Calculated properties

optPBE-vdW gives ZnLiP in #186 an electron effective mass m* of 0.14 m_e.

SevenNet-l3i5 (machine-learned potential) predicts that InRu2Y3 in #123 ((110) in-plane biaxial strain of +2%) has an atomic volume of 23 Å³/atom.

WC gives NbV4Si4 in #87 a density of states within about 0.2 eV of the Fermi energy of 0.851 states/eV per atom.

GFN1-xTB (tight binding) gives SnSi2Ge3 in #8 a G_Hill of 34.35 GPa, a Hill Young's modulus EH of 89.30 GPa, a Voigt-Reuss-Hill Poisson ratio ν_VRH of 0.300, a theoretical Vickers hardness (Hv, empirical model) of 5.186 GPa, an isotropic aggregate VP of 5.206 km/s and a speed of sound (shear waves, polycrystal) of 2.783 km/s.